At the optPBE-vdW level, orthorhombic BaCu2Al3 (space group Cmcm, #63) shows a near-Fermi-level density of states (DOS, window half-width ≈ 0.4 eV) of 0.294 states/eV per atom. At the mBEEF level, the (1 0 0) face of tetragonal Mg2AgGaSe4 (space group I-42m, #121) (11.9 Å film) shows an ionization potential of 6.34 eV. At the r2SCAN level, a thin (010)-oriented layer of YbF3 (about 10 Å thick) (remark: 4f levels left out) shows an electron affinity χ of 1.88 eV. According to TASK, the (1 0 0) face of tetragonal PuPd2Si2 (space group I4/mmm, #139) (8.1 Å film) (remark: not the ground state) has an electron work function of 3.66 eV. At the LDA level, CaRu2P2 (space group I4/mmm) shows a near-Fermi-level density of states (DOS, window half-width ≈ 0.4 eV) of 0.308 states/eV per atom. According to LDA, Ti substituting for Pu in C15 PuPt2 (1 in 8) (remark: doubtful: it includes the strain energy of another functional's geometry) has a substitution energy of 1.27 eV. According to r²SCAN+rVV10, Au substituting for Ni in awaruite (Ni3Fe) (1 in 24) has a near-Fermi-level density of states (DOS, window half-width ≈ 0.4 eV) of 0.629 states/eV per atom, a DOS spin polarization near E_F of -57.93 %, a net μ_spin per cell of 41.56 μB and a largest atomic spin magnetic moment of 3.222 μB. According to r2SCAN, Zr substituting for Sc in cubic ScIrRh6 (space group Fm-3m, #225) (1 in 4) has a near-Fermi-level density of states (DOS, window half-width ≈ 0.4 eV) of 0.874 states/eV per atom. According to vdW-DF-cx, cubic Pd (space group Fm-3m, #225) has a near-Fermi-level density of states (DOS, window half-width ≈ 0.4 eV) of 1.807 states/eV per atom. At the LAK level, a neutral O vacancy in Ca2BiTaO6 (space group R-3) (30-atom cell, from the pure elements) (remark: doubtful: it includes the strain energy of another functional's geometry) shows an E_form of 4.53 eV. At the r2SCAN level, a neutral vacancy on the S sublattice (next to 2 Ta and 1 Zr) in a sheet of Zr2TaS6 (27-atom cell) (remark: doubtful) shows a near-Fermi-level density of states (DOS, window half-width ≈ 0.4 eV) of 0.329 states/eV per atom. According to HSE06+D3(BJ), an isolated sheet of monoclinic PtV2S6 (space group C2/m, #12) (2 layers) has a near-Fermi-level density of states (DOS, window half-width ≈ 0.2 eV) of 0.120 states/eV per atom. At the PBEsol level, a neutral vacancy on the S sublattice (site 5 of 5) in rhombohedral Cd6HgS5Se2 (space group R3m, #160) (42-atom cell, from the pure elements) shows an E_form of 2.73 eV. At the AM05 level, a neutral Zn-on-Sn antisite in monoclinic ZnSnSi2O7 (space group C2/c, #15) (44-atom cell, from the pure elements) (remark: doubtful: it includes the strain energy of another functional's geometry) shows an E_form of 4.33 eV. According to HSE06, the (100) surface of BaSrCdPBi (space group Cmc21) (9.2 Å film) has a specific surface energy of 0.63 J m-2. At the r2SCAN level, the (010) surface of Ir3B2 (space group Fdd2) (12.0 Å film) shows a specific surface energy of 2.76 J m-2.